{"compound": "B1 MgO", "system": "(Vac_{O}–Ti_{Mg}) defect complex, ground-state structure at each charge state q", "method": "DFT-HSE06", "remark": "not checked against measurements", "acceptor ionization energy (0/-1) [eV]": 6.28, "pressure derivative of the (0/-1) level position above the valence-band maximum [meV/GPa]": 24, "rate of change with pressure of EC − ET for the (0/-1) level [meV/GPa]": 40}
{"compound": "amorphous In-Zn oxide (In:Zn = 1:1)", "system": "O atom (bonded to 1 In and 2 Zn; to 2 In and 2 Zn without the defect; 3.81 Å from the defect) at interstitial H (charge -1; as a hydroxyl; nearest metals Zn at 2.4 Å, Zn at 2.5 Å, Zn at 2.8 Å, Zn at 2.8 Å and Zn at 2.8 Å)", "method": "HSE06 on r2SCAN geometries", "remark": "such values missed their lab check; a learned potential made the glass; it may ionize in a larger cell; metals trap two of the electrons, and in HSE06 such forms are almost never as stable as charge +1; the sign means little, as η is near 1", "C_Q(¹⁷O) [MHz]": 2.98}
{"compound": "amorphous ternary oxide containing indium and zinc in a mole ratio of 1 to 3", "system": "Zn atom (bonded to 4 O; 3.51 Å from the defect) at an O vacancy holding two H (charge 0; as two H on metals; the missing O was bonded to 3 In and 1 Zn; nearest metals In at 1.7 Å, Zn at 2.3 Å, In at 2.4 Å, In at 2.7 Å and In at 3.6 Å)", "method": "HSE06 on r2SCAN geometries", "remark": "such values missed their lab check; a learned potential made the glass", "⁶⁷Zn quadrupole coupling C_Q (eQV_zz/h) [MHz]": -12.8}
{"compound": "hexagonal VN", "space_group": "P6̄m2, #187", "system": "Zn diffusion via vacancies, substituting for N, as a complex with a vacant N site", "method": "optB86b-vdW on r2SCAN geometries", "remark": "not checked against measurements; a structure wasn't relaxed in its final electronic state", "impurity–vacancy binding energy (positive if attractive) [eV]": 0.41}
{"compound": "wurtzite AlN", "space_group": "P63mc", "system": "Ga on Al's site next to Sc on Al's site, charge 0", "method": "DFT-r2SCAN", "remark": "such values missed their lab check, which had only other elements", "initial-state EB(defective) − EB(pristine) for Al 2p, averaged over 2 atoms 3.9 Å from the defect center [eV]": -0.01, "initial-state EB(defective) − EB(pristine) for Al 2p, averaged over 4 atoms 4.5 Å from the defect center [eV]": -0.03, "Al 2p binding energy shift relative to defect-free bulk in the initial-state approximation (single atom 6.2 Å from the defect centre) [eV]": 0.17}
{"compound": "α-cristobalite SiO2(101) with 4.9 single silanols per nm²", "system": "band of the O-H stretch of OH bonded to Ru and Si (one mode per cell) at the reacting site before the step O-Ru(C5H5)* + H2O → O-Ru(OH)* + CpH (earlier: RuCp2 binds at O-H and loses Cp as CpH), 1.6 nm² cell", "method": "r2SCAN+rVV10", "average bond length for the stretching mode [Å]": 0.963, "Cartesian IFC between the bonded atoms in the bond direction [eV/Å²]": 48.7}
{"compound": "Mo(110) surface with a 1/2 ML (2×1) oxygen overlayer in threefold sites", "system": "Zr atom (in C9H24N3Zr; bonded to 3 N, H and C, and to 2 O of the surface) of reacted Zr(NEtMe)4 (split into C9H24N3Zr (on Mo and O) and C3H8N (on Mo)), 0.55 nm⁻² coverage", "method": "r2SCAN on r2SCAN+rVV10 geometries", "remark": "other products may be lower", "net Bader charge of the zirconium atom in the ground state [e]": 2.29, "atoms-in-molecules (AIM) charge on Zr with the core vacancy present and its charge counted [e]": 2.05, "ΔN_Bader of the adsorbate (core-hole state minus ground state, overestimates charge transfer)": 0.93}
{"compound": "wurtzite GaN", "space_group": "P63mc", "system": "Fe on Ga's site next to Li on Ga's site, charge -2, spin 5/2, about Cs symmetry, nucleus: Ga with 4 N at 1.93 to 1.96 Å, 3.18 Å from the atom with the most spin, mean of 2 alike", "method": "r2SCAN on HSE06 geometries", "remark": "the isotropic part lacks core polarization; in a test radical the isotropic part was over 25% off the all-electron value", "⁶⁹Ga isotropic hyperfine coupling [MHz]": 7.70, "⁶⁹Ga anisotropic hyperfine parameter b (A∥ = a + 2b) [MHz]": 0.82}
{"compound": "amorphous In-Ga-Zn oxide (In:Ga:Zn = 1:4:1)", "system": "O atom (bonded to 1 In, 1 Ga and 2 Zn; 3.74 Å from the defect) at interstitial H (charge +1; as a hydroxyl; nearest metals Ga at 2.3 Å, Ga at 2.6 Å, In at 2.7 Å, Zn at 3.0 Å and Ga at 3.2 Å)", "method": "DFT-r2SCAN", "remark": "such values missed their lab check; a learned potential made the glass", "C_Q(¹⁷O) [MHz]": -2.13, "quadrupole asymmetry parameter η": 0.62}
{"compound": "amorphous ternary oxide containing indium and zinc in a mole ratio of 5 to 1", "system": "O atom (bonded to 3 In and 1 Zn; 3.67 Å from the defect) at an O vacancy holding one H (charge -1; as H on metal; the missing O was bonded to 3 In; nearest metals In at 1.7 Å, In at 2.0 Å, In at 2.3 Å, In at 2.9 Å and Zn at 3.4 Å)", "method": "HSE06 on r2SCAN geometries", "remark": "such values missed their lab check; a learned potential made the glass; the structure isn't a minimum in HSE06; it may ionize in a larger cell; metals trap two of the electrons, and in HSE06 such forms are almost never as stable as charge +1; the sign means little, as η is near 1", "C_Q(¹⁷O) [MHz]": -2.22}
{"compound": "gaseous CoCp(PMe3)", "system": "name: (cyclopentadienyl)(trimethylphosphine)cobalt", "method": "G0W0@ωB97X-D3(BJ)//ωB97X-D3(BJ)", "remark": "not checked against measurements", "binding energy of occupied level 13, counted from the highest, with levels of like energy grouped [eV]": 12.1, "binding energy of occupied level 14, counted from the highest, with levels of like energy grouped [eV]": 12.3, "binding energy of occupied level 15, counted from the highest, with levels of like energy grouped [eV]": 12.6, "binding energy of occupied level 16, counted from the highest, with levels of like energy grouped [eV]": 12.7, "binding energy of occupied level 17, counted from the highest, with levels of like energy grouped [eV]": 13.0, "binding energy of occupied level 18, counted from the highest, with levels of like energy grouped [eV]": 13.0}
{"compound": "the gas-phase protolysis W(NH2)2Cl4 + NH3 → W(NH2)3Cl3 + HCl", "method": "transition-state theory with Eckart tunneling on ωB97M-V//ωB97X-D3(BJ)", "remark": "this method missed its lab check on rates", "log10 k_HPL at 100 °C (k in cm³/molecule/s)": -17.2, "log10 k_HPL at 200 °C (k in cm³/molecule/s)": -16.5, "log10 k_HPL at 300 °C (k in cm³/molecule/s)": -16.0, "log10 k_HPL at 400 °C (k in cm³/molecule/s)": -15.6}
{"compound": "beta-Ga₂O₃", "space_group": "C2/m, #12", "system": "(S_{O}–Li_{Ga}) defect complex, charge -1, spin 1/2, on the Ga site with 4 O at a mean 1.84 Å and the O site with 3 Ga at a mean 1.91 Å, about Cs symmetry, nucleus: S with 2 Ga at 2.30 Å and 1 Li at 2.37 Å, part of the defect and with the most spin", "method": "DD-PBE0 on HSE06 geometries", "remark": "this charge is never the stable one", "³³S nuclear quadrupole coupling constant [MHz]": -36.7, "site spin magnetisation (Voronoi-cell integration) [electrons]": 0.754}
{"compound": "H penetration into γ-TiAl through its Al-terminated (110) surface", "system": "indices of the four-atom cell, the most weakly bound atom of an adsorbed layer of 10.2 H atoms/nm² (7 per cell), with the others left on the surface, from its most stable site up to 2.15 Å deep to that 2.15 to 5 Å deep", "method": "RPBE on rescaled rev-vdW-DF2 geometries", "remark": "not checked against measurements", "ZPE-uncorrected overall barrier [eV]": 0.42}
{"compound": "MFM capacitor at V = 0 (film: Pca21 Hf₀.₅Zr₀.₅O₂ (001), both electrodes: TiN (111) with Ti termination)", "system": "8 cation planes thick, ordered alloy, rock-salt TiN strained to fit the film, abrupt single-domain model, polarization counted from cubic fluorite, with La in place of all the outermost cations and 1/2 O removed for each outermost cation at its top interface, polarized away from the top interface", "method": "RPBE on r2SCAN+rVV10 geometries", "remark": "not checked against measurements; the film became distorted at an interface; the reference film became distorted at an interface", "change in electron barrier height at the top interface relative to the stoichiometric interface [eV]": 0.83}
{"compound": "low-density a-InGaZnO₄ (ρ = 5.53 g/cm³)", "system": "O atom (neighbours Zn at 1.83 Å (which has 3 O), Ga at 1.84 Å (4 O), In at 2.15 Å (6 O); 3.07 Å from the defect) at an O vacancy (charge +2; the missing O was bonded to 1 Ga and 3 Zn; nearest metals Ga at 2.3 Å, Zn at 2.6 Å, Zn at 3.1 Å, Zn at 3.5 Å and Ga at 3.6 Å), spectrum broadened by 1 eV, photon energies calibrated using the experimental ZnO peak", "method": "LAK with a full core hole on r2SCAN geometries", "remark": "such values missed their lab check; a learned potential made the glass", "O K-edge absorption onset at a cross section of 0.25 Mb [eV]": 531.42, "O K-edge absorption centroid position in the 528–548 eV window [eV]": 538.43, "O K-edge XAS peak position (1st of 2 peaks) [eV]": 534.3, "E_peak (O K-edge XAS, 2nd of 2 peaks) [eV]": 537.6}
{"compound": "TiN(100) (clean surface)", "system": "Cl atom (bonded to Si, and to Ti of the surface; Cl-Si 2.35 Å, Cl-surface Ti 2.52 Å; one of 2 alike) of intact adsorbed SiMeCl3, 0.86 nm⁻² coverage", "method": "PBEsol ΔSCF on r2SCAN+rVV10 geometries", "remark": "not checked against measurements; at best metastable, as a reacted form is lower", "core-level Cl 2p3/2 binding-energy shift (relative to Cl bonded to Si in gaseous SiMeCl3, after adding the adsorbate-free surface's work function) [eV]": -3.90}
{"compound": "aqueous Si-N scission with H₂PO₄⁻ as the etching species (Si(CH₃)₂(NH₂)-NHSiH₃ cluster for SiCN)", "system": "3 added explicit waters, c(etchant) = 1 mol/L, along the associative path", "method": "PBE0-D3(BJ)/SMD//B3LYP-D4", "remark": "this method missed its lab check; ωB97M-V's Si-N barriers are far below those from measured etch rates", "effective activation Gibbs energy at 25 °C (maximum rise above the lowest preceding minimum, reactants included) [kJ/mol]": 43.9, "log10 of the per-bond transition state theory rate in s⁻¹ at 25 °C in 1 M etchant": 5.1}
{"compound": "bare Ti(0001) slab", "system": "surface Ti atom (bonded to 12 Ti, and to Hf of the adsorbate; 0.6 Å below the adsorbate-free surface's top heavy atom) beside reacted HfCl4 (split into Cl2Hf (on Ti) and 2 × Cl (on Ti)), 0.84 nm⁻² coverage", "method": "r2SCAN+rVV10", "remark": "other products may be lower", "shortest Ti-Ti bond distance [Å]": 2.56, "maximum Ti–Ti bond length [Å]": 3.67, "interatomic distance of the Ti-Hf bond (substrate to adsorbate) [Å]": 2.48}
{"compound": "a-GeSe₂", "system": "reaction Ge-Se + H2 → Ge-H + H-Se of one molecule with one Ge-Se bond, pre-reaction complex, site: 2.4 Å Ge–Se bond selected for low product energy, Ge coordinated by 4 Se, leaving Se by 2 Ge, angle to the bond 79°", "method": "r2SCAN+rVV10", "remark": "a learned potential made the glass", "distance of the departing selenium atom from the attacked germanium atom [Å]": 2.40, "distance from the molecule-derived attacking H to the attacked Ge site [Å]": 3.85, "distance of the transferred hydrogen from the incoming molecule's attacking hydrogen [Å]": 0.75, "internuclear distance r from the migrating H to the leaving-group Se [Å]": 2.81}
{"compound": "otherwise clean InAs(110) surface", "system": "reaction Ga(C2H5)2* → GaC2H5* + H* + C2H4(g) (β-hydride elimination; the group's β H atom goes to a surface In atom that is bonded to its site) at two bonded surface atoms (In-H and As-Ga(C2H5)2), surface cell area 1.57 nm²", "method": "RPBE//r2SCAN+rVV10", "remark": "not checked against measurements", "reaction energy ΔEr to the isolated products [eV]": 0.95, "energy of reaction to the adsorbed products (desorption not included) [eV]": 1.06, "desorption energy of the volatile product [eV]": -0.11}
{"compound": "H-terminated GaN(0001)", "system": "neutral Ca atom on Ga's site, fractional H surface coverage 0.75, slab supercell with 1.05 nm² surface area per side", "method": "r2SCAN+rVV10", "remark": "this method missed its lab check; includes a rearrangement of the surface; may include the trapping of the dopant's carrier; the polar slab has an unscreened field", "E_seg from atomic layer 5 to a 3-fold surface-layer site (negative if favourable) [eV]": -1.85, "segregation energy E_seg in the third atomic layer relative to the fifth (negative if favourable) [eV]": -0.14}
{"compound": "the reaction Ni(tmeda)Cl2* → Ni(CH3N(CH2)CH2CH2N(CH3)CH3)Cl2* + H* on Ni/Si-terminated NiSi(111) precovered with 7.8 Ni per nm²", "system": "1.54 nm² cell, tmeda: tetramethylethylenediamine", "method": "rev-vdW-DF2", "remark": "this method missed its lab check on clean surfaces' barriers; the clean surface's value is doubtful; it binds differently on the clean surface", "transition-state destabilization relative to the clean surface, both energies referenced to the gas (positive = less stable) [eV]": -1.12}
{"compound": "Mo segregant at the O-terminated Ir(111)/SiO₂(0001) coincidence interface (SiO₂ as α-quartz)", "system": "1 solute per 0.83 nm², 13:4 surface unit cell match, twist angle 13.9°, SiO₂ strain -0.4% and -0.4%", "method": "DFT-PBEsol", "remark": "the same calculation in r2SCAN missed its lab check; an idealized interface, with no sites tried inside the SiO2; the partner has distorted; the fracture surfaces are metastable; the bare oxygen-rich face may have a lower form", "effect of solute on work of separation, per solute atom, Rice-Wang (positive = cohesion-enhancing, negative = embrittling), Ir-side fracture surface carrying the solute [eV]": 0.83}